{"formula": "HfNi2Ga", "sg": "Fm-3m", "case": "on the lattice of TaNi2Ga", "xc": "PBEsol", "magnetic moment [μB per atom]": 0.00}
{"formula": "tetragonal ZrVC2", "sg": "P4/mmm, no. 123", "xc": "r²SCAN", "density of states within about 0.2 eV of the Fermi level [states/eV per atom]": 0.468, "mean Fermi velocity [10⁵ m/s]": 4.179}